We ran DFT (r2SCAN) on orthorhombic CuBSSe in I2$_1$2$_1$2$_1$ and found that its static relative permittivity is 10.
We ran DFT-PBEsol on tetragonal AlCd$_2$AgSe$_4$ in I$\bar{4}$2m (remark: doubtful) and found that its static relative permittivity is 11.
When monoclinic Na2ScSbS4 in P2/m is calculated with DFT-PBEsol, the static relative permittivity is 27.
We ran DFT (r2SCAN) on monoclinic CaSr$_2$BaTe$_4$ in P2/m and found that its static relative permittivity is 12.
When trigonal SnLiCsF$_6$ in P312 is calculated with DFT-PBEsol, the static relative permittivity is 6.
We ran DFT-PBEsol on TiGe2O6 in P-31m and found that its static relative permittivity is 37.
We ran DFT (r2SCAN) on monoclinic Mg$_3$Te$_2$S in Cc ((001) in-plane biaxial strain of +1.5%, no out-of-plane cell relaxation) and found that its static relative permittivity is 7.
We ran DFT (r2SCAN) on trigonal Cd$_2$Mg$_2$SSe$_3$ in P3m1 and found that its static relative permittivity is 8.
When tetragonal Zn$_3$BeTe$_4$ in I$\bar{4}$2m (under biaxial strain of +2% in the (001) plane) is calculated with DFT-PBEsol, the static relative permittivity is 11.
When pyrite-type silicon(IV) oxide in Pa$\bar{3}$ is calculated with AM05, the static relative permittivity is 15. As measured, SiO2 (amorphous, silica glass) has a static permittivity of 3.8 (298 K).
We ran DFT-PBEsol on monoclinic SnSi$_2$Ge$_2$O$_9$ in C2 and found that its static relative permittivity is 18.
We ran DFT-PBEsol on rhombohedral Zn$_4$MgS$_3$Se$_2$ in R3m (+3.6% uniaxial deformation along [1$\bar{1}$00], cell otherwise fixed) and found that its static relative permittivity is 10.
When rhombohedral VCu$_3$Se$_3$Te in R3m is calculated with LDA+U (remark: doubtful), the static relative permittivity is 9.
When monoclinic thallium(I) hexafluoroantimonate in C2/m (under biaxial strain of -1% in the (001) plane) is calculated with DFT-PBEsol, the static relative permittivity is 8.
We ran DFT-PBEsol on rhombohedral SbAsN$_6$ in R3 (ε_[11$\bar{2}$0] = +0.5%, uniaxial) (remark: doubtful) and found that its static relative permittivity is 16.
When monoclinic Mg$_5$CaSe$_6$ in C2/m is calculated with DFT (r2SCAN), the static relative permittivity is 18.